the gas-phase dissociation FeCl2(CO) → FeCl(CO) + Cl by B2GP-PLYP-D3(BJ)//ωB97X-D3(BJ) (remark: not checked against measurements; spin-contaminated) -> BDE(0 K) 3.81 eV
AlN in non-crystalline form, one Ar atom, passing through the bottleneck of one cell (ring of 5 Al and 5 N), centred 1.44 Å from the nearest atom of the undeformed glass, tightest contact Ar to Al at 2.21 Å by PBE0-D3(BJ) on r2SCAN+rVV10 geometries (remark: not checked against measurements; a learned potential made the glass; bonds of the glass change; a lower path may be missing) -> gas permeation barrier, taken as the maximum insertion energy along the easiest path through the glass with respect to the free gas 7.80 eV, migration barrier from the lowest-energy site to the highest saddle point on the most favorable path through the glass 5.10 eV
clean (0001) facet of Ru, tricarbonyl(trimethylenemethane)ruthenium adsorbed on a full inhibitor layer of C6H6 (bound by C6H6 → C6H6*; 2.5 per nm²), less one molecule per cell,, 1.57 nm² of surface per supercell by transition-state theory on r2SCAN+rVV10 (remark: not checked against measurements; with estimated vibrations) -> activation energy for molecular desorption from the Arrhenius equation at 250 °C 4.03 eV, log10(A_des / s⁻¹) for molecular desorption at 250 °C 18.2, log10 k_des (k_des in s⁻¹) for desorption of the intact molecule at 150 °C -29.9, log10 k_des (k_des in s⁻¹) for desorption of the intact molecule at 250 °C -20.6, log10 k_des (k_des in s⁻¹) for desorption of the intact molecule at 350 °C -14.4
pair of neutral Br and Cd atoms in vacuum, lowest electronic state found, classical scattering, repulsive part of the potential, vs. center-of-mass energy by scalar-relativistic MP2 (remark: not checked against measurements) -> transport cross-section σ_tr at E = 100 eV 4.72 Å², transport cross-section σ_tr at E = 300 eV 3.03 Å², transport cross-section σ_tr at E = 1000 eV 1.71 Å², transport cross-section σ_tr at E = 3000 eV 0.889 Å²